At the r2SCAN+SOC level, TiPd2In (P4/mmm) shows a formation energy per atom of -0.60 eV atom⁻¹.